With DFT-PBEsol, we obtain for a sheet of TaMoO4 (+0.75% biaxial strain in its plane) a density of states within about 0.2 eV of the Fermi energy of 0.289 states/eV per atom, an elastic strain energy of 2.456 meV per atom and a mean normal membrane stress (tension positive) of 2.338 N/m. Calculations on NaLiCl2 [P4/mmm] with DFT-r2SCAN (remark: doubtful) yield a directionally averaged hole effective mass (harmonic mean) of 1.294 m₀. With DFT-r2SCAN, we obtain for CoFe [Pm-3m] a net magnetization of 2.4 μB/atom. In experiments on it, the saturation moment per atom is 2.5 μB (0 K). With PBE+D3(BJ), we obtain for SnMoS3Se [P3m1] (at 6 GPa) a cell parameter a of 3.337 Å, a lattice parameter c of 11.32 Å, a crystal density of 5.929 g/cm³ and a mean nearest-neighbour distance of 2.495 Å.